1. CuInGeS4 [I-4], neutral Cu-on-Ge antisite, 35-atom cell, from the pure elements: DFT-PBE formation energy 2.15 eV
2. SnGe₂Sb₂Te₆ [Cm], substitutional Cu impurity at the Ge site (Cu_{Ge}) (site 1 of 2), 1 out of 6: r2SCAN+rVV10 ΔE_sub 0.08 eV